| Compound | System | Theory | Remark | Result |
|---|---|---|---|---|
| slab model of the tetragonal ZrO₂ (112) surface (P42/nmc, free-standing, 6 cation layers) | indexed on a 3.6 × 3.6 × 5.2 Å cell, bare, held to its symmetry | HSE06 on r2SCAN+rVV10 geometries | this method missed its lab check; keeps its phase only while its symmetry is held; the k-mesh can miss a band edge | bulk-referenced ionization potential (average of the two surfaces) 6.95 eV |
| slab model of the tetragonal Hf₀.₅Zr₀.₅O₂ (110) surface (P42/nmc, free-standing, 6 cation layers) | indexed on a 3.6 × 3.6 × 5.2 Å cell, Hf and Zr in alternate planes, with 1 HF taken up on each face per 26 Å² cell | HSE06 on r2SCAN+rVV10 geometries | not checked against measurements; it may have no barrier to the lower form; sensitive to the arrangement of H; only metastable; the k-mesh can miss a band edge | VBM depth below the mean vacuum level of the two faces 8.50 eV; electron affinity averaged over both surfaces 3.08 eV; theoretical energy band gap (counting any surface states) 5.42 eV |
| freestanding HfO₂ membrane with (001) faces and 6 cation layers, derived from the polar oIII polymorph (Pca2_1) | polar axis c, at +3% biaxial strain, with 1 × (OH⁻ added on the positive face and H⁺ added on the negative face) per 28 Å² cell | r2SCAN+rVV10 | the same calculation in HSE06 missed its lab check; sensitive to the arrangement of H; the k-mesh can miss a band edge | IE from the bulk valence band edge (P⁺ face) 6.91 eV; ionization energy from the bulk VBM at the negative polar surface 6.37 eV |
| 6-cation-layer free-standing (101̄0) slab of hexagonal wurtzite AlN (P63mc) | at -2% biaxial strain, bare | one-shot HSE06 on r2SCAN+rVV10 orbitals and geometries | this method missed its lab check; the k-mesh can miss a band edge | bulk-referenced ionization potential (average of the two surfaces) 6.74 eV |